First-principles data

formula & symmetry & case & theory & remark & result \\
\hline
HfZrO$_4$ & Pc & complex of a W-for-Hf substitution and a Sr-for-Hf substitution, an ordered alloy, in its lowest form at each charge & DD-r²SCAN & the supercell may bias an open shell's anisotropy; not checked against measurements & slope of defect formation energy vs. (001) biaxial tensile strain, charge state -2, Fermi level at VBM -217 meV/%; first derivative of the defect formation energy with respect to tensile strain, [100] uniaxial stress, q = -2, Fermi level pinned at the top of the valence band -17 meV/% \\
α-Al$_2$O$_3$ & - & complex of a C-for-O substitution and a C-for-Al substitution, in its lowest form at each charge & DD-r²SCAN & the supercell may bias an open shell's anisotropy; not checked against measurements & rate of change of formation energy with (001) in-plane biaxial tensile strain at charge 0 61 meV/%; dE_f/dε for uniaxial stress ∥ [100] (ε > 0 in tension, q = 0, min. over orientations) -2 meV/%; rate of change of the formation energy with uniaxial-stress tensile strain along [100], q = 0, highest value over orientations 40 meV/% \\
monoclinic HfO2 & P21/c & Ca on Hf's site next to W on Hf's site, in its lowest form at each charge & DD-r²SCAN & the supercell may bias an open shell's anisotropy; not checked against measurements & slope of defect formation energy vs. (001) biaxial tensile strain, charge state -2, Fermi level at VBM -160 meV/%; first derivative of the defect formation energy with respect to tensile strain, [100] uniaxial stress, q = -2, Fermi level pinned at the top of the valence band -132 meV/% \\
monoclinic Ga$_2$O$_3$ & - & complex of a Zr-for-Ga substitution and a Zn-for-Ga substitution, in its lowest form at each charge & DD-r²SCAN & the supercell may bias an open shell's anisotropy; not checked against measurements & slope of defect formation energy vs. (001) biaxial tensile strain, charge state +1, Fermi level at VBM -245 meV/%; first derivative of the defect formation energy with respect to tensile strain, [100] uniaxial stress, q = +1, Fermi level pinned at the top of the valence band -73 meV/% \\
bixbyite In$_2$O$_3$ & Ia$\bar{3}$ & complex of a N-for-O substitution and a Mg-for-In substitution, in its lowest form at each charge & DD-r²SCAN & the pair may not be bound; the supercell may bias an open shell's anisotropy; not checked against measurements & lowest (most negative or least positive) strain derivative of the formation energy among defect orientations, (001) biaxial tension, charge state -1, Fermi level at the valence band maximum -1 meV/%; upper bound over defect orientations of the formation energy change per unit tensile biaxial strain in the (001) plane, charge -1, Fermi level at VBM 20 meV/%; strain derivative of the defect formation energy for uniaxial stress along [110] (tensile strain positive), charge state -1, E$_F$ at the VBM, minimum over defect orientations -6 meV/%; max. dE_f/dε over orientations (uniaxial stress ∥ [110], tensile ε > 0, q = -1, E$_F$ = E$_{VBM}$) 9 meV/% \\
β-Si$_3$N$_4$ & P6$_3$/m & complex of a Ti-for-Si substitution and a B-for-Si substitution, in its lowest form at each charge & DFT (r2SCAN) & the supercell may bias an open shell's anisotropy; not checked against measurements & rate of change of formation energy with (001) in-plane biaxial tensile strain at charge 0 -30 meV/%; dE_f/dε for uniaxial stress ∥ [100] (ε > 0 in tension, q = 0, min. over orientations) -63 meV/%; rate of change of the formation energy with uniaxial-stress tensile strain along [100], q = 0, highest value over orientations 22 meV/% \\
rock salt MgO & - & complex of a Ti-for-Mg substitution and a B-for-Mg substitution, in its lowest form at each charge & hybrid DFT (HSE06) & not checked against measurements & lowest (most negative or least positive) strain derivative of the formation energy among defect orientations, (001) biaxial tension, charge state +3, Fermi level at the valence band maximum -106 meV/%; upper bound over defect orientations of the formation energy change per unit tensile biaxial strain in the (001) plane, charge +3, Fermi level at VBM -73 meV/%; strain derivative of the defect formation energy for uniaxial stress along [110] (tensile strain positive), charge state +3, E$_F$ at the VBM, minimum over defect orientations -72 meV/%; max. dE_f/dε over orientations (uniaxial stress ∥ [110], tensile ε > 0, q = +3, E$_F$ = E$_{VBM}$) -4 meV/% \\
cassiterite (SnO$_2$) & - & complex of a Nb-for-Sn substitution and an Al-for-Sn substitution, in its lowest form at each charge & hybrid DFT (HSE06) & the supercell may bias an open shell's anisotropy; not checked against measurements & slope of defect formation energy vs. (001) biaxial tensile strain, charge state +1, Fermi level at VBM 91 meV/%; first derivative of the defect formation energy with respect to tensile strain, [100] uniaxial stress, q = +1, Fermi level pinned at the top of the valence band 19 meV/% \\
rutile GeO$_2$ & P4$_2$/mnm & complex of a N-for-O substitution and a N-for-O substitution, in its lowest form at each charge & DFT (r2SCAN) & the supercell may bias an open shell's anisotropy; not checked against measurements & rate of change of formation energy with (001) in-plane biaxial tensile strain at charge 0 -68 meV/%; dE_f/dε for uniaxial stress ∥ [100] (ε > 0 in tension, q = 0, min. over orientations) -21 meV/%; rate of change of the formation energy with uniaxial-stress tensile strain along [100], q = 0, highest value over orientations -15 meV/% \\
monoclinic ZrO2 & P21/c & Sr on Zr's site next to Ti on Zr's site, in its lowest form at each charge & DFT (r2SCAN) & the pair may not be bound; the supercell may bias an open shell's anisotropy; not checked against measurements & slope of defect formation energy vs. (001) biaxial tensile strain, charge state -3, Fermi level at VBM -261 meV/%; first derivative of the defect formation energy with respect to tensile strain, [100] uniaxial stress, q = -3, Fermi level pinned at the top of the valence band -184 meV/% \\
quartz (SiO$_2$) & P3$_2$21 & complex of a C-for-Si substitution and an Al-for-Si substitution, in its lowest form at each charge & DFT (r2SCAN) & the supercell may bias an open shell's anisotropy; not checked against measurements & slope of defect formation energy vs. (001) biaxial tensile strain, charge state +1, Fermi level at VBM -8 meV/%; strain derivative of the defect formation energy for uniaxial stress along [100] (tensile strain positive), charge state +1, E$_F$ at the VBM, minimum over defect orientations -23 meV/%; max. dE_f/dε over orientations (uniaxial stress ∥ [100], tensile ε > 0, q = +1, E$_F$ = E$_{VBM}$) 35 meV/% \\